{"formula": "Fe2CoNi", "sg": "P4/mmm", "case": "(110) surface plane, 6.8 Å film", "xc": "vdW-DF-C09", "magnetic moment [μB per atom]": 1.77}